Calculated properties

According to PET-MAD corrected by r2SCAN, by classical dynamics, elpasolite Rb2NaGaF6 (element: F, temperature: 770, vacancies: 2) (remark: an upper limit) has a log10 F self-diffusivity (or upper limit) in MD simulations with a DFT-corrected force field at T = 770 K and 2% F-site vacancy concentration of -8.49 cm²/s and a log₁₀ of the MD-simulated 770 K F ionic conductivity σ (F vacancy fraction 2%, DFT-corrected machine-learning potential, may be an upper limit) of -3.54 S/cm.